Simulation summary

r²SCAN predicts that Ti2Mo3Al5 (space group Cm) has a volume of 15.3 Å³ per atom.

r²SCAN predicts that W$_2$Al$_4$Si (space group C2/m) has a volume of 14.5 Å³ per atom.

r²SCAN gives La$_5$Th$_8$PuAm (space group P3m1) a volume of 33.4 Å³ per atom.

r2SCAN+U predicts that Cu$_2$CoScO$_5$ (space group Pna2$_1$) has a volume of 10.2 Å³ per atom.